Simulation summary

We ran PBEsol on randomly distributed Mo_Si substitutional defects in trimolybdenum silicide (Mo₃Si) in Pm-3n (c = 12.0/100 per lattice site, or 48% relative to Si sites only) and found that its minimum interatomic distance r_min for Si-Si pairs is 4.20 angstrom, its d_min(Si–Mo) is 2.70 angstrom and its minimum interatomic distance r_min for Mo-Mo pairs is 2.42 angstrom. We ran r2SCAN+rVV10 on ZnCl₂ on α-cristobalite SiO₂(101) with 4.9 single silanols per nm² (molecularly adsorbed at 0.61 per nm²) and found that its adsorbate net charge from Bader analysis is -0.02 e and its change in vacuum level on adsorption is 0.61 eV.